Simulation summary

BaBiO<sub>2</sub>Cl in Cmcm
functional: MACE-MPA-0 (machine-learned potential)
volume per atom: 23.5 Å3/atom

Rb<sub>2</sub>HfI<sub>5</sub>Cl in I4mm
functional: SevenNet-0 (machine-learned potential)
volume per atom: 44.2 Å3/atom